Computed values

Cs6Cl5Br (Cmmm), neutral vacancy on the Cl sublattice (V_Cl) (site 2 of 3), periodic cell with 24 atoms by PBEsol (remark: doubtful) => net μ_spin per cell 1 Bohr magnetons